DFT results

rhombohedral Al$_4$C$_3$, (11-20) face, 5.0 Å slab | r²SCAN+D3(BJ) (remark: doubtful: it includes the strain energy of another functional's geometry) | surface energy γ 2.39 J/m^2
HfSnS$_4$ (Imma) | DFT-LDA | heat of formation -1.09 eV per atom